DFT results

| Formula | Symmetry | System | Method | Remark | Peak relaxation-time-normalized power factor at 300 K with S at least 100 μV K⁻¹ in absolute value [×10¹⁰ W/(m K² s)] |
|---|---|---|---|---|---|
| La2Hf2O5S2 | I4/mmm, #139 | p-type carriers | HSE06 + SOC | - | 5.1 |
| BaAgVS4 | P21/m, #11 | free carriers (electrons) | r²SCAN + SOC | The undoped crystal's own electrons and holes change the coefficient by 10 μV/K or more up to 10¹⁸ per cm³ at 900 K, and the second set's often at heavier doping and lower temperature too. Those values hang on the gap, and on giving electrons and holes the same relaxation time. r2SCAN usually makes a gap too narrow. HSE06 gives these bands a gap of 1.83 eV | 6.6 |